Simulation summary

[r²SCAN] MgV3O9 [C2/c]: number of electrons in occupied 3d states per V atom = 2.9, centroid of the occupied V 3d PDOS (E_VBM = 0) = -3.24 eV, number of electrons in occupied 2p states per O atom = 4.8, centroid of the occupied O 2p PDOS (E_VBM = 0) = -2.23 eV
[r²SCAN] niobium iron phosphide Nb5Fe4P4 [I4/m, no. 87]: bulk resistivity times mean free path along the axis where the product is largest = 36.4 ×10⁻¹⁶ Ω m²
[r²SCAN+rVV10] RbKGeI4 [I4mm]: number of electrons in occupied 4p states per Rb atom = 6.0, centroid of the occupied Rb 4p PDOS (E_VBM = 0) = -11.18 eV, number of electrons in occupied 3p states per K atom = 6.0, centroid of the occupied K 3p PDOS (E_VBM = 0) = -14.28 eV, number of electrons in occupied 4s states per Ge atom = 1.9, centroid of the occupied Ge 4s PDOS (E_VBM = 0) = -7.19 eV
[r²SCAN] ScRhAu2 intermetallic [P4/mmm, no. 123]: bulk modulus B = 166 GPa
[r²SCAN+rVV10] Hf4PTe5 [C2/m]: Hf 5d partial density of states at the Fermi level per eV per Hf atom = 0.45, P 3p partial density of states at the Fermi level per eV per P atom = 0.022, Te 5s partial density of states at the Fermi level per eV per Te atom = 0.004, Te 5p partial density of states at the Fermi level per eV per Te atom = 0.14
[r²SCAN] MgGa2Al3 intermetallic [C2/m, no. 12]: bulk resistivity times mean free path along the axis where the product is largest = 9.13 ×10⁻¹⁶ Ω m²
[r²SCAN] barium platinum germanide BaPt2Ge [Pnma, no. 62]: electronic DOS at the Fermi energy = 0.43 per eV per atom
[r²SCAN+rVV10 shifted to the HSE06 gap] rubidium sodium iridium bromide Rb2NaIrBr6 [P-3m1, no. 164]: E_onset (direct absorption, α = 1/μm) = 3.36 eV, computed E_onset − E_g = 0.32 eV, E_onset (direct absorption, α = 10/μm) = 4.55 eV, absorption coefficient at 589 nm from direct transitions = 0.00 per μm, ideal solar cell efficiency for a 0.5 μm thick absorber with direct absorption only = 1.9 %
[r²SCAN] Ti3TaMn intermetallic [C2/m, no. 12]: elastic constant C46 = -0.2 GPa
[r²SCAN] Y4Au2In5 [P2/m]: electronic DOS at the Fermi energy = 0.56 per eV per atom
[r²SCAN] Ca2PtGa3 intermetallic [P63/mmc, no. 194]: real part ε_1 of the complex permittivity for 633 nm light = -2.9, imaginary dielectric function ε_2(633 nm) = 23
[r²SCAN] lithium ytterbium copper nitride Li7Yb2CuN4 [Imm2, no. 44]: net spin moment = 0.01 μB/atom
[r²SCAN] silver lead oxide Ag5Pb2O6 [P-31m, no. 162]: bulk resistivity times mean free path along the axis where the product is largest = 78.5 ×10⁻¹⁶ Ω m²
[r²SCAN+U+rVV10] KMgNiCl6 [C2]: net spin moment = 0.00 μB/atom
[r²SCAN+rVV10] Ta3Te2 [I4/mmm]: R(450 nm) = 44 %, R(550 nm) = 47 %, R(633 nm) = 49 %, R(650 nm) = 51 %
[r²SCAN+U] barium vanadium oxide BaV4O8 [C2/m, no. 12]: net spin moment = 0.46 μB/atom
[r²SCAN] B8 beryllium selenide: bulk modulus B = 92 GPa; vs observed: BeSe (F-43m): bulk modulus 92.2 GPa
[r²SCAN] YTiIr2 [Fm-3m]: ε_2^inter(0.5 eV) = 70, ε_2^inter(0.75 eV) = 55, ε_2^inter(1 eV) = 43, ε_2^inter(1.25 eV) = 35, ε_2^inter(1.5 eV) = 24, ε_2^inter(2 eV) = 13
[r²SCAN+rVV10] In2AsP [I-42d, no. 122]: bulk modulus B = 65 GPa
[r²SCAN] Ti2Pd4Zn3 intermetallic [C2/m, no. 12]: Ti 3d partial density of states at the Fermi level per eV per Ti atom = 1.19, Pd 4d partial density of states at the Fermi level per eV per Pd atom = 0.16, Zn 3d partial density of states at the Fermi level per eV per Zn atom = 0.009
[r²SCAN] ScCoGa3 intermetallic [Pm-3m, no. 221]: number of electrons in occupied 4p states per Ga atom = 2.2, centroid of the occupied Ga 4p PDOS (E_F = 0) = -3.89 eV
[r²SCAN] Cu2Au6Al intermetallic [Fmmm, no. 69]: bulk resistivity times mean free path along the axis where the product is largest = 11.6 ×10⁻¹⁶ Ω m²
[r²SCAN] La7Mg intermetallic [Fm-3m, no. 225]: Drude plasma frequency = 2.95 eV, root-mean-square Fermi velocity = 3.29 ×10⁵ m/s, product of resistivity and mean free path = 20.1 ×10⁻¹⁶ Ω m²
[r²SCAN] Ti4NbMn5 [P4/mmm]: average Bader volume of Ti = 10.6 Å³, average Bader volume of Nb = 14.3 Å³, average Bader volume of Mn = 16.6 Å³
[r²SCAN+U+rVV10] potassium calcium manganese bromide K2CaMnBr6 [R-3, no. 148]: effective mass of electrons in the (001) plane = 5.5 m_0
[r²SCAN] PtGe4 [P4/nbm]: R(450 nm) = 66 %, R(550 nm) = 67 %, R(633 nm) = 66 %, R(650 nm) = 66 %
[r²SCAN] strontium calcium germanide Sr3CaGe2 [Ibam, no. 72]: ∂E_g/∂p = -79.6 meV/GPa, computed band gap volume deformation potential = 1.81 eV, inverse volume compressibility = 22.7 GPa
[r²SCAN] hafnium zinc nitride Hf3ZnN [C2/m, no. 12]: ε_2^inter(0.5 eV) = 48, ε_2^inter(0.75 eV) = 35, ε_2^inter(1 eV) = 30, ε_2^inter(1.25 eV) = 27, ε_2^inter(1.5 eV) = 22, ε_2^inter(2 eV) = 21
[r²SCAN] CuAgIn [Pnma]: electronic DOS at the Fermi energy = 0.22 per eV per atom
[r²SCAN] Y3Mg4Cu4 [Immm]: ε_2^inter(3 eV) = 5.4, ε_2^inter(5 eV) = 5.3
[r²SCAN] Cu2ZrSe3 [C2/m]: effective electron mass in the b direction = 0.38 m_0, effective mass of electrons at an angle of 12° to [101] = 1.1 m_0, electron m* at 25° relative to the c axis = 3.1 m_0
[r²SCAN+rVV10] Sr3Mg2Cu2Sb4 [P-3m1]: energy separation ΔE to the next valence band = 0.00 eV